{"compound": "α-cristobalite SiO2(101) with 4.9 single silanols per nm²", "system": "band of the Si-O stretch of OH bonded to Si (mixed with the motion of the slab's own bonds; the lower in wavenumber of 2 such; one mode per cell) at the reacting site after the step O-SiMe3* + AlMe2(OiPr) → O-AlMe(OiPr)* + SiMe4 (earlier: SiMe3(NMe2) binds at O-H and loses NMe2 as HNMe2), 1.6 nm² cell", "method": "r2SCAN+rVV10", "remark": "such values missed their lab check in r2SCAN+rVV10; the product may have lower forms", "harmonic wavenumber [cm-1]": 917, "harmonic wavenumber with D in place of H [cm-1]": 924}
{"compound": "hydroxylated (1̄11) face of monoclinic-phase HfO₂ with singly coordinated OH at 2.3 nm⁻² and bridging OH at 2.3 nm⁻²", "system": "band of the symmetric Mo-F stretch of F bonded to Mo (one mode per cell) at the reacting site after the step O-MoF5* + H2O → O-MoF4(OH)* + HF (earlier: MoF6 binds at O-H and loses F as HF), 1.3 nm² cell", "method": "r2SCAN+rVV10", "remark": "such values missed their lab check in r2SCAN+rVV10; other bonds also changed, which the equation doesn't show; the product may have lower forms", "harmonic wavenumber [cm-1]": 678, "harmonic wavenumber with D in place of H [cm-1]": 679}